With PET-OMat-S (machine-learned potential), we obtain for hexagonal MoAu3 [#194] a K_0 of 154 GPa.
Calculations on trigonal Ti4CP2N [#164] with PET-OMAD-S (machine-learned potential) yield a K_0 of 193 GPa.
With PBEsol, we obtain for tetragonal calcium thioaluminate [#97] a K_0 of 44 GPa.
Calculations on cubic WFeCoSi [#216] with PBEsol yield a K_0 of 270 GPa.
With PBEsol, we obtain for cubic In3BN4 [#215] a K_0 of 173 GPa.
Calculations on CaScZn4 [F-43m] with PBEsol yield a K_0 of 72 GPa.
With PET-OMAD-S (machine-learned potential), we obtain for cubic calcium difluoride [#225] (initial space group: Immm) a K_0 of 83 GPa. In the lab, CaF2 (Fm-3m) shows a bulk modulus of 86 GPa (fluorite, equation of state).
Calculations on tetragonal MoPdZn2 [#123] with PBEsol yield a K_0 of 182 GPa.